Calculated properties

PBE gives CsSb(PO₄)₂ (No. 147) a mass density of 3.72 g/cm3, an energy above the convex hull of competing phases of -37 meV/atom and an energy of cohesion of 4.92 eV per atom.
HSE06 predicts that ordered Mg₀.₇₅Hg₀.₂₅Se (No. 215) has a calculated bandgap of 2.33 eV.
G0W0 from HSE06 gives K₂COS₂·2H₂O (No. 1) a minimum direct G0W0 band gap (HSE06 starting point) of 5.82 eV and a minimum direct gap minus fundamental gap (G0W0 on HSE06) of 0.00 eV.
r2SCAN gives Ni₂In₅Sn (No. 115) a formation enthalpy of -0.14 eV per atom.
r2SCAN predicts that Sm₃Bi₅ (No. 139) (remark: 4f levels left out) has a calculated bandgap of 0.00 eV.
r2SCAN gives Ni₃GeP₂ (No. 36) a net magnetic moment μ of 0.00 μ_B/atom.
r2SCAN+rVV10 predicts that NaRhZn₂P (No. 129) has a calculated bandgap of 0.00 eV.
r2SCAN predicts that Tl2Cu2O3 (C2/m) (remark: the magnetic order is undecided) has a maximum atomic magnetic moment μ_max of 0.31 μ_B, a saturation magnetisation μ_0M_s of 0.09 T, a spin polarization ratio at the Fermi energy (absolute value) of 16 % and an energy change from FM to the most stable non-FM ordering of 3 meV per magnetic atom.
r2SCAN+rVV10 predicts that ordered MnSe₀.₄S₀.₆ (No. 160) has a net magnetic moment μ of 0.00 μ_B/atom.
HSE06 predicts that ZnBe₂N₂ (No. 137) has a calculated bandgap of 4.24 eV.
r2SCAN+U predicts that CuMnF₄ (No. 13) has a volume of 13.3 Å^3/atom.
r2SCAN+rVV10 gives RaThBr₆ (No. 67) a net magnetic moment μ of 0.00 μ_B/atom.
HSE06 predicts that Ac₂NiMnO₆ (No. 148) has a maximum atomic magnetic moment μ_max of 2.69 μ_B, a saturation magnetisation μ_0M_s of 0.49 T and an energy change from FM to the most stable non-FM ordering of 36 meV per magnetic atom.
HSE06 gives RbAu₃Se₂ (No. 164) a net magnetic moment μ of 0.00 μ_B/atom.
r2SCAN gives BiCdF₆ (No. 84) a mass density of 6.77 g/cm3, an energy above the convex hull of competing phases of 30 meV/atom, an energy of cohesion of 3.36 eV per atom and a DOS at EF of 0.18 per eV per atom.
PBE gives Ta₂SiO₇ (No. 4) a volume of 13.8 Å^3/atom.
r2SCAN gives Na₃V₃O₆(BO₃)₂ (No. 9) a volume of 11.0 Å^3/atom.
r2SCAN predicts that EuYbGa₄ (No. 187) has a volume of 21.2 Å^3/atom.
r2SCAN+rVV10 predicts that TiSI (No. 59) has a formation enthalpy of -1.33 eV per atom.
r2SCAN+rVV10 predicts that RhPo₆Cl₃ (No. 167) has a mass density of 7.75 g/cm3, an energy above the convex hull of competing phases of -4 meV/atom and an energy of cohesion of 2.92 eV per atom.
r2SCAN+U predicts that Co3BO6 (P21) has a volume of 8.6 Å^3/atom.
HSE06 gives LiNbO3-type PbNiO₃ a net magnetic moment μ of 0.00 μ_B/atom.
r2SCAN gives KFeO₂ (No. 46) a net magnetic moment μ of 0.00 μ_B/atom.
r2SCAN+rVV10 gives Bi2MnTe4 (R-3m) a formation enthalpy of -0.34 eV per atom.
HSEsol gives Zn₃Al₂Te₆ (No. 5) a calculated lowest direct bandgap of 2.29 eV, a mass density of 5.26 g/cm3 and an energy above the convex hull of competing phases of 11 meV/atom.
vdW-DF-cx predicts that LaI2 (P-3m1) has an exfoliation energy per unit area of 16.1 meV/Å².
r2SCAN+U gives NiCoMoO₆ (No. 149) a volume of 10.1 Å^3/atom.
r2SCAN+rVV10 predicts that Fr₂PdBr₂Cl₂ (No. 25) has a mass density of 4.61 g/cm3 and an energy above the convex hull of competing phases of 18 meV/atom.
PBE predicts that K₂CoMn₂S₄ (No. 21) has a formation enthalpy of -0.82 eV per atom.
PBE gives NaFeO3 (R-3) a net magnetic moment μ of 0.00 μ_B/atom.
PBE gives ScHfCu (I4mm) a mass density of 8.27 g/cm3, an energy above the convex hull of competing phases of 84 meV/atom, an energy of cohesion of 4.79 eV per atom and a DOS at EF of 1.47 per eV per atom.
r2SCANh predicts that PbGeF₈ (No. 12) has a formation enthalpy of -2.31 eV per atom.